First-principles data

Formula  System  Functional  Remark  Result
α-cristobalite SiO2(101) with 4.9 single silanols per nm²  band of the Si-O stretch of OH bonded to Si (mixed with the motion of the slab's own bonds; one mode per cell) at the reacting site before the step O-SiH2I* + H2O → O-SiH2(OH)* + HI (earlier: SiH2I2 binds at O-H and loses I as HI), 1.6 nm² cell  r2SCAN+rVV10  -  bond length averaged over the stretching bonds 1.627 Å; longitudinal Cartesian force constant between the bonded atoms 26.9 eV/Å²; relative contribution of the named vibration to the band 67 %
Si(001)-2×1 without spectator adsorbates  band of the Si-Cl stretch of Cl bonded to Si (mixed with the motion of the slab's own bonds; one mode per cell) at the reacting site before the step Cl* + H* → HCl(g) (at neighbouring atoms of two dimers in one row (Si-Cl and Ge-H)), cell covering 2.4 square nanometres  rev-vdW-DF2  -  bond length averaged over the stretching bonds 2.099 Å
β-Si3N4(0001) with 6.0 NH2 and 6.0 NH per nm²  band of the antisymmetric Si-H stretch of SiH2 bonded to I and N (one mode per cell) at the reacting site after the step N-H* + SiH2I2 → N-SiH2I* + HI, 1.5 nm² cell  GGA-PBEsol  the product may have lower forms  bond length averaged over the stretching bonds 1.494 Å
hydroxylated α-Al<sub>2</sub>O<sub>3</sub>(0001) surface with 15.3 bridging OH groups per nm²  band of the O-H stretch of hydrogen-bonded OH bonded to two Al (one mode per cell) at the reacting site before the step O-MoF5* + H2O → O-MoF4(OH)* + HF (earlier: MoF6 binds at O-H and loses F as HF), cell covering 1.4 square nanometres  rev-vdW-DF2  -  bond length averaged over the stretching bonds 0.969 Å